rhombohedral CsLa₇Al₄Si₄As₂Te₂ in R-3m by r2SCAN+rVV10 -> bulk modulus 64 GPa